[PW6B95-D3(BJ)//ωB97X-D3(BJ)] gas-phase reaction Ru(chd)(CO)2 + HOSiH2OSiH2OH → RuH(OSiH2OSiH2OH)(chd)(CO)2, second reactant: a molecular model of a pair of neighbouring silanols; surface modeled: silica; chd: 1,3-cyclohexadiene (remark: not checked against measurements; the new group bends back onto the metal, which a surface may not allow): heat of reaction ΔH at 298 K = -39.0 kJ mol⁻¹
[BEEF-vdW on rescaled rev-vdW-DF2 geometries] N in place of one Ir atom 3.8 Å below the Ir(100) surface, N relaxes off the site (remark: the same calculation in rev-vdW-DF2 missed its lab check on pure metals; the real surface reconstructs, unlike this one): ΔE_sub (N from NH3(g) − 3/2 H2(g), Ir to Ir(s)) = 4.73 eV
[r²SCAN+rVV10] fluorinated (10-10)-oriented wurtzite ZnO, fluorine areal density 11.9×10¹⁴ cm⁻², etch step *ZnF2 + HF(g) → *ZnF2-F + H (on 1 O) (HF splitting its H-F bond), surface area of 1.34 nm² per cell (remark: not checked against measurements; an adsorbed atom ends beneath the surface; other bonds change too; the surface is metastable, as it has a lower form): ΔE of the same dissociation (separated reactants → most stable product found, not necessarily bonded as written) = -1.18 eV
[transition-state theory with Eckart tunneling on PW6B95-D3(BJ)//ωB97X-D3(BJ)] homogeneous gas-phase ligand metathesis Zn(CH3)2 + SiH3N(CH3)2 → Zn(N(CH3)2)(CH3) + SiH3CH3 (remark: not checked against measurements): log10 of the bimolecular rate constant in cm³/(molecule·s) at 100 °C (high-pressure limit) = -26.6, log10 of the bimolecular rate constant in cm³/(molecule·s) at 200 °C (high-pressure limit) = -24.2, log10 of the bimolecular rate constant in cm³/(molecule·s) at 300 °C (high-pressure limit) = -22.6, log10 of the bimolecular rate constant in cm³/(molecule·s) at 400 °C (high-pressure limit) = -21.4
[r²SCAN+rVV10] Si(001)-(2×1) with all other surface sites capped by Br, reaction Si2H6(g) → Si2H5* + H* (dissociative adsorption) at the two atoms of one dimer (bare Si and bare Si), A = 2.36 nm² per surface cell: ZPE correction to the activation barrier, relative to the adsorbed state = -0.02 eV, ZPE correction to the transition state energy, referenced to the separated reactants = 0.02 eV, change in zero-point energy on adsorption, before reaction = 0.04 eV, change in zero-point energy from the separated reactants to the product = 0.07 eV
[ωB97M-V without VV10//ωB97X-D3(BJ)] gaseous Si(OMe)3(O2CH), name: (formato)trimethoxysilane (remark: not checked against measurements): average static electronic dipole polarizability = 13.1 Å³
[TASK on r²SCAN geometries] β-phase Ga2O3 (C2/m) at a doping level of 3.2×10²¹ cm⁻³ (Al substituting for 8.33% of the Ga atoms), periodic supercell, dopant charge state q = 0, site next to 6 O, undoped r2SCAN cell parameters, site point group m, SOC not included (remark: not checked against measurements; another form is close in energy, and other methods may prefer it): number of free carriers per dopant atom in the host bands = 0.00
[CCSD(T)//ωB97X-D3(BJ)] gaseous AlMe2(OH2), name: aquadimethylaluminium (remark: not checked against measurements; spin-contaminated): vertical first electron affinity = 0.35 eV